the second intermediate in the aqueous cleavage of the In-O bond of In(OH)F(H2O)-OIn(OH)2(H2O) (a cluster model of In2O3) by HF2⁻, 3 further explicit waters, etchant at 1 mol/L, a path on which the metal first binds the new group; at this point: with the bond whole and a new group other than water on the metal by ωB97M-V/SMD//B3LYP-D4 => Wiberg bond order (WBO) of the indium–oxygen bond to the leaving group 0.37, IAO atomic charge at the In centre 1.62 e, q_IAO(leaving O) -0.91 e
intermediate of the In(OH)₂(H₂O)-OIn(OH)₂(H₂O) + H₂SO₄ reaction (In₂O₃ cluster model, In–O cleavage, in water), 3 further explicit waters, etchant at 1 mol/L, its parts already together, a path on which the metal first binds the new group; at this point: with the bond whole and a new group other than water on the metal by ωB97M-V/SMD//B3LYP-D4 => Wiberg bond order (WBO) of the indium–oxygen bond to the leaving group 0.37, IAO atomic charge at the In centre 1.57 e, q_IAO(leaving O) -0.91 e